At the r²SCAN level, Rb2Pd3Te4 in Fmmm (temperature: 300) shows a lattice thermal conductivity in its best direction at 300 K by the Boltzmann equation in r2SCAN of 0.71 W/(m K), a mean lattice thermal conductivity with one isotope of each element at 300 K by the Boltzmann equation in r2SCAN of 0.53 W/(m K), a share of the heat-carrying phonons' scattering that is by four-phonon collisions at 300 K by the Boltzmann equation in r2SCAN of 19.0 %, a free path beyond which half of the heat is carried at 300 K by the Boltzmann equation in r2SCAN of 9.0 nm, a lattice thermal conductivity along a at 300 K by the Boltzmann equation in r2SCAN of 0.71 W/(m K) and a lattice thermal conductivity along b at 300 K by the Boltzmann equation in r2SCAN of 0.63 W/(m K). At the r²SCAN level, CsTa3O8 in R-3c (temperature: 300) shows a lattice thermal conductivity in its best direction at 300 K by the Boltzmann equation in r2SCAN of 3.46 W/(m K), a mean lattice thermal conductivity with one isotope of each element at 300 K by the Boltzmann equation in r2SCAN of 2.33 W/(m K), a share of the heat-carrying phonons' scattering that is by four-phonon collisions at 300 K by the Boltzmann equation in r2SCAN of 8.8 %, a free path beyond which half of the heat is carried at 300 K by the Boltzmann equation in r2SCAN of 50.0 nm, a lattice thermal conductivity along a at 300 K by the Boltzmann equation in r2SCAN of 1.77 W/(m K) and a lattice thermal conductivity along b at 300 K by the Boltzmann equation in r2SCAN of 1.77 W/(m K). At the r2SCAN+rVV10 level, CaIn2Se4 in Cccm shows a lattice thermal conductivity in its best direction at 300 K by the Boltzmann equation in r2SCAN of 1.95 W/(m K). At the r²SCAN level, Ag3Cu3P2S8 in P1 shows a lattice thermal conductivity in its best direction at 300 K by the Boltzmann equation in r2SCAN of 0.65 W/(m K), a mean lattice thermal conductivity with one isotope of each element at 300 K by the Boltzmann equation in r2SCAN of 0.60 W/(m K), a share of the heat-carrying phonons' scattering that is by four-phonon collisions at 300 K by the Boltzmann equation in r2SCAN of 24.0 %, a free path beyond which half of the heat is carried at 300 K by the Boltzmann equation in r2SCAN of 29.7 nm, a lattice thermal conductivity along a at 300 K by the Boltzmann equation in r2SCAN of 0.60 W/(m K) and a lattice thermal conductivity along b at 300 K by the Boltzmann equation in r2SCAN of 0.58 W/(m K). According to r2SCAN+rVV10, chalcopyrite copper aluminum ditelluride (temperature: 300) has a lattice thermal conductivity in its best direction at 300 K by the Boltzmann equation in r2SCAN of 11.13 W/(m K), a mean lattice thermal conductivity with one isotope of each element at 300 K by the Boltzmann equation in r2SCAN of 11.28 W/(m K), a share of the heat-carrying phonons' scattering that is by four-phonon collisions at 300 K by the Boltzmann equation in r2SCAN of 16.6 %, a free path beyond which half of the heat is carried at 300 K by the Boltzmann equation in r2SCAN of 195.8 nm, a lattice thermal conductivity along a at 300 K by the Boltzmann equation in r2SCAN of 11.13 W/(m K) and a lattice thermal conductivity along b at 300 K by the Boltzmann equation in r2SCAN of 11.13 W/(m K). In the lab, CuAlTe2 (I-42d) shows a thermal conductivity of 0.0325 W/(cm K) (chalcopyrite). At the r2SCAN+rVV10 level, Cs2PtTe8Se8 in P-4b2 (temperature: 300) shows a lattice thermal conductivity in its best direction at 300 K by the Boltzmann equation in r2SCAN of 0.29 W/(m K), a mean lattice thermal conductivity with one isotope of each element at 300 K by the Boltzmann equation in r2SCAN of 0.26 W/(m K), a share of the heat-carrying phonons' scattering that is by four-phonon collisions at 300 K by the Boltzmann equation in r2SCAN of 14.0 %, a free path beyond which half of the heat is carried at 300 K by the Boltzmann equation in r2SCAN of 7.8 nm, a lattice thermal conductivity along a at 300 K by the Boltzmann equation in r2SCAN of 0.29 W/(m K) and a lattice thermal conductivity along b at 300 K by the Boltzmann equation in r2SCAN of 0.29 W/(m K). According to r2SCAN+rVV10, Er2HfS5 in C2/m (temperature: 300) has a lattice thermal conductivity in its best direction at 300 K by the Boltzmann equation in r2SCAN of 8.49 W/(m K), a mean lattice thermal conductivity with one isotope of each element at 300 K by the Boltzmann equation in r2SCAN of 5.68 W/(m K), a share of the heat-carrying phonons' scattering that is by four-phonon collisions at 300 K by the Boltzmann equation in r2SCAN of 8.0 %, a free path beyond which half of the heat is carried at 300 K by the Boltzmann equation in r2SCAN of 72.4 nm, a lattice thermal conductivity along a at 300 K by the Boltzmann equation in r2SCAN of 2.48 W/(m K) and a lattice thermal conductivity along b at 300 K by the Boltzmann equation in r2SCAN of 8.49 W/(m K). According to r²SCAN, MnGeN2 (manganese germanium nitride) in I-42d (temperature: 300) (remark: without scattering by spins) has a lattice thermal conductivity in its best direction at 300 K by the Boltzmann equation in r2SCAN of 64.84 W/(m K), a mean lattice thermal conductivity with one isotope of each element at 300 K by the Boltzmann equation in r2SCAN of 56.64 W/(m K), a lattice thermal conductivity along a at 300 K by the Boltzmann equation in r2SCAN of 49.17 W/(m K), a lattice thermal conductivity along b at 300 K by the Boltzmann equation in r2SCAN of 49.17 W/(m K) and a lattice thermal conductivity along c at 300 K by the Boltzmann equation in r2SCAN of 64.84 W/(m K).